Simulation summary

When Ga1 In1 La1 Y1 (P4mm) is calculated with r²SCAN, the average volume per atom is 27 Å3/atom. We ran r²SCAN on B1 Ti1 V2 (Cmcm) and found that its average volume per atom is 12 Å3/atom.